Computed values

Compound; Space group; Case; Method; Remark; Maximum S²σ/τ at 600 K for abs(S) ≥ 100 μV/K [×10¹⁰ W/(m K² s)]
ordered GeTe0.5Se0.5; Pmc21; electrons; r2SCAN+SOC; The undoped crystal's own electrons and holes change the coefficient by 10 μV/K or more up to 10¹⁹ per cm³ at 600 K and up to 10²⁰ at 900 K, and the second set's often at heavier doping and lower temperature too. Those values, of which some even have their sign reversed, hang on the gap, and on giving electrons and holes the same relaxation time. r2SCAN usually makes a gap too narrow. HSE06 gives these bands a gap of 0.36 eV; 29